DFT results

With DFT-r2SCAN, we obtain for InAs [F-43m] (under a constant hydrostatic pressure of 4 GPa, in tension along [111], other stresses relaxed, stress and strain counted from the hydrostatic state) a strain enthalpy (at 15% tensile strain) of 176.1 meV/atom, a strain enthalpy (at 17.5% tensile strain) of 232.0 meV/atom, a strain enthalpy (at 20% tensile strain) of 290.9 meV/atom, a strain enthalpy (at 21.4% tensile strain) of 324.9 meV/atom, a strain enthalpy (at 22.5% tensile strain) of 350.7 meV/atom and a strain enthalpy (at 23.8% tensile strain) of 380.1 meV/atom.